Task: estimate the SevenNet-0 (machine-learned potential) result for 2H-silicon carbide in P6₃mc (initialized in the wurtzite phase).
Answer: energy difference ΔE with respect to the R3m phase 5.61 meV per atom